## 2D heterostructure MoSeS/ZrSeS
r2SCAN+rVV10 with HSE06 band edges results
electron barrier from the lower sheet into the upper: 0.501 eV

## YOI on In2Se3-tet
r2SCAN+rVV10 with HSE06 band edges results
electron barrier from the lower sheet into the upper: 1.57 eV

## 2D heterostructure Mo0.75W0.25Se2/WSeS
r2SCAN+rVV10 with HSE06 band edges results
electron barrier from the lower sheet into the upper: 0.230 eV

## 2D heterostructure Bi2Te3/PtSTe
r2SCAN+rVV10 with HSE06 band edges results
remark: unreliable, as it has next to no gap
electron barrier from the lower sheet into the upper: -1.18 eV

## 2D heterostructure Sb2Te3/SnS
r2SCAN+rVV10 with HSE06 band edges results
electron barrier from the lower sheet into the upper: -1.40 eV

## MoSTe on ZrSeS
r2SCAN+rVV10 with HSE06 band edges results
remark: unreliable, as it has next to no gap
electron barrier from the lower sheet into the upper: 1.19 eV

## PtTe2 on GeS
r2SCAN+rVV10 with HSE06 band edges results
electron barrier from the lower sheet into the upper: -0.801 eV

## 2D heterostructure WTeS/In2Se3-tet
r2SCAN+rVV10 with HSE06 band edges results
electron barrier from the lower sheet into the upper: -0.408 eV

## 2D heterostructure WSe2/Bi2Te3
r2SCAN+rVV10 with HSE06 band edges results
electron barrier from the lower sheet into the upper: 1.46 eV

## 2D heterostructure BN/WSi2N4
r2SCAN+rVV10 with HSE06 band edges results
electron barrier from the lower sheet into the upper: 1.90 eV

## 2D heterostructure GeSe/MoSi2N4
r2SCAN+rVV10 with HSE06 band edges results
electron barrier from the lower sheet into the upper: 0.467 eV

## HfSSe on Mo0.75W0.25Se2
r2SCAN+rVV10 with HSE06 band edges results
electron barrier from the lower sheet into the upper: -1.00 eV

## 2D heterostructure ZrSSe/PtSeTe
r2SCAN+rVV10 with HSE06 band edges results
remark: unreliable, as it has next to no gap
electron barrier from the lower sheet into the upper: -0.967 eV

## 2D heterostructure YOI/MoSi2N4
r2SCAN+rVV10 with HSE06 band edges results
electron barrier from the lower sheet into the upper: 1.15 eV

## 2D heterostructure MgBr2/PtSSe
r2SCAN+rVV10 with HSE06 band edges results
electron barrier from the lower sheet into the upper: 1.71 eV

## 2D heterostructure LaOI/InSe
r2SCAN+rVV10 with HSE06 band edges results
electron barrier from the lower sheet into the upper: 1.58 eV

## GaS on Sb2Te2Se
r2SCAN+rVV10 with HSE06 band edges results
electron barrier from the lower sheet into the upper: 0.922 eV

## 2D heterostructure HgI2/In2Se3-tet
r2SCAN+rVV10 with HSE06 band edges results
electron barrier from the lower sheet into the upper: 0.104 eV

## 2D heterostructure HfS2/MoSe2
r2SCAN+rVV10 with HSE06 band edges results
electron barrier from the lower sheet into the upper: -1.02 eV

## 2D heterostructure PtSe2/PtS2
r2SCAN+rVV10 with HSE06 band edges results
electron barrier from the lower sheet into the upper: 0.110 eV

## 2D heterostructure MgPSe3/MgAl2S4
r2SCAN+rVV10 with HSE06 band edges results
electron barrier from the lower sheet into the upper: -0.614 eV

## InOCl on WSe2
r2SCAN+rVV10 with HSE06 band edges results
electron barrier from the lower sheet into the upper: -0.914 eV

## 2D heterostructure AlOCl/GaS
r2SCAN+rVV10 with HSE06 band edges results
electron barrier from the lower sheet into the upper: 2.11 eV

## ZrSe2 on WTeS
r2SCAN+rVV10 with HSE06 band edges results
electron barrier from the lower sheet into the upper: -0.514 eV

## 2D heterostructure MgBr2/SnS
r2SCAN+rVV10 with HSE06 band edges results
electron barrier from the lower sheet into the upper: 0.791 eV

## 2D heterostructure MoTeSe/PtSeTe
r2SCAN+rVV10 with HSE06 band edges results
electron barrier from the lower sheet into the upper: -0.389 eV

## 2D heterostructure HfSe2/GaS
r2SCAN+rVV10 with HSE06 band edges results
electron barrier from the lower sheet into the upper: -1.22 eV

## WSSe on phosphorene
r2SCAN+rVV10 with HSE06 band edges results
electron barrier from the lower sheet into the upper: 0.477 eV

## 2D heterostructure YOI/WTeS
r2SCAN+rVV10 with HSE06 band edges results
electron barrier from the lower sheet into the upper: 1.96 eV

## SrFI on GaS
r2SCAN+rVV10 with HSE06 band edges results
electron barrier from the lower sheet into the upper: 1.74 eV

## 2D heterostructure YOI/BiOI
r2SCAN+rVV10 with HSE06 band edges results
electron barrier from the lower sheet into the upper: 2.37 eV

## 2D heterostructure PtSeTe/MoSSe
r2SCAN+rVV10 with HSE06 band edges results
electron barrier from the lower sheet into the upper: -0.0955 eV